First-principles data

Si(100)-(2×1) saturated with coadsorbed NH<sub>2</sub> and H (one of each per dimer, NH<sub>2</sub> in a same-side arrangement along the row), etch step (*Si)2(*SiH)Si(NH2) + HF(g) + H2O(g) → (*Si)(*SiH)SiF(NH2) + *SiH + H2O(g) (HF breaking the Si-Si back bond, with H2O as the proton's relay), computational cell spanning 1.18 nm² in the surface plane / r2SCAN+rVV10 / ZPE(TS) − ZPE(adsorbed reactant) -0.21 eV / ZPE correction to E<sub>TS</sub> (referenced to the separated reactants) -0.02 eV / ZPE correction to the coadsorption energy of both molecules before reaction 0.19 eV / ΔZPE of reaction (isolated reactants to isolated products) 0.03 eV